{"formula": "alpha-Al2O3", "sg": "R-3c, No. 167", "case": "substitutional Ca impurity at the Al site neighboring an O vacancy defect (Ca_Al–Vac_O), charge +2, spin 1/2, about C1 symmetry, nucleus: O with 4 Al at 1.87 to 2.01 Å, 2.52 Å from the atom with the most spin", "xc": "DD-PBE0 on HSE06 geometries", "¹⁷O isotropic hyperfine coupling constant [MHz]": -15.1, "¹⁷O anisotropic HFCC A_aniso (A∥ = A_iso + 2A_aniso) [MHz]": -15.3, "CQ(¹⁷O) [MHz]": -1.17, "local spin population from Voronoi analysis [electrons]": 0.084}